Calculated properties

rev-vdW-DF2 predicts that the band of the Si-Si stretch of SiH3 bonded to Si (mixed with the motion of the slab's own bonds; one mode per cell) at the reacting site after the step SiH4(g) → SiH3* + H* (at the two atoms of one dimer (bare Si and bare Si)) on clean Si(001)-(2×1) surface (in-plane cell area of 2.4 nm²) (remark: not checked against measurements; the product may have lower forms) has an out-of-plane IR intensity per cell of 0.2 km/mol.
DFT-PBEsol gives the band of the antisymmetric Si-O stretch of O bonded to C and Si (mixed with the skeletal bend at Si bonded to C and three O; one mode per cell) at the reacting site after the step O-H* + SiPh(OMe)3 → O-SiPh(OMe)2* + MeOH on amorphous SiO2 with 4.1 OH per nm² (1.5 nm² cell) (remark: not checked against measurements; one small patch, and a learned potential made the glass; the product may have lower forms; rough, from few k-points) an integrated IR absorption intensity per cell, summed over both in-plane polarisations of 180 km/mol.
DFT-PBEsol gives the band of the bend of OH bonded to two Al and Hf (mixed with the bend of OH bonded to two Al; the highest in wavenumber of 3 such; one mode per cell) at the reacting site after the step O-H* + O-HfCl3* → (O)2HfCl2* + HCl (earlier: HfCl4 binds at O-H and loses Cl as HCl) on hydroxylated α-Al₂O₃(0001) with a bridging OH density of 15.3 nm⁻² (in-plane cell area of 1.4 nm²) (remark: not checked against measurements; the product may have lower forms) an out-of-plane IR intensity per cell of 130 km/mol.